Formula; Symmetry; Case; Method; Remark; Electron affinity χ [eV]
monoclinic PtSnVS6; Cm; sheet, 1-layer-thick film; PBEsol; doubtful; 5.85
tetragonal TiMgLi2O4(100); I-4m2; 10.1 Å thin film; WC; -; 3.61
Tl4ZrTe4; C2/m; (110) surface, 12.1 Å film; r2SCAN; -; 3.74
monoclinic NaSbS2; C2/c; (001) surface, 11.3 Å film; HSEsol; -; 3.83
tetragonal MnTl2Cl2Br4(101); I4/mmm; 5.7 Å thin film; PBEsol; -; 5.52
CdI2; P-3m1; sheet, 2 layers; HISS+SOC; -; 3.58
orthorhombic AlYN2(100); Pna2_1; 11.9 Å thin film; PBEsol; -; 1.69
cubic BiNiLa(110); F-43m; 11.7 Å thin film; rMS-RPBEl; -; 3.07
orthorhombic ZnBeS2(010); Pmn2_1; 7.2 Å thin film; HSE06; -; 2.48
triclinic PtTeCl2; P-1; sheet, layer count 2; r2SCAN; -; 5.53
rhombohedral ordered In0.6Al0.4Sb(11-20); R3m; 4.5 Å thin film; HSE06; -; 3.55
Sn2TeSe6; -; neutral Sn antisite on the Se site (Sn_Se) (next to 1 Sn and 2 Te) in a sheet, 27-atom supercell; LDA; doubtful; 4.93